| Formula | Functional | Remark | Ratio of bulk modulus to shear modulus | P-wave velocity VP [km/s] | Transverse sound velocity [km/s] | Average elastic wave velocity vm [km/s] | Debye characteristic temperature [K] | κ_min [W m-1 K-1] |
|---|---|---|---|---|---|---|---|---|
| perovskite-type NdRh₃B | r²SCAN | metallic, and in good metals electrons carry most of the heat | 2.22 | 5.40 | 2.86 | 3.20 | 385 | 1.0 |